PBE+D3 predicts that thallium bismuth ditelluride (TlBiTe2) (space group R-3m) has a formation enthalpy of -0.29 eV per atom.